We ran PBEsol+DMFT on TaNbAsBi (space group Pmm2) and found that its largest lasting moment of a d shell in the paramagnet is 0.000 μB, its largest instantaneous moment of a d shell is 1.791 μB and its mass enhancement of the quasiparticles is 1.059.
We ran PBEsol+DMFT on ZrV5N6 (space group P-3m1) and found that its largest lasting moment of a d shell in the paramagnet is 0.508 μB, its largest instantaneous moment of a d shell is 1.803 μB and its mass enhancement of the quasiparticles is 1.607.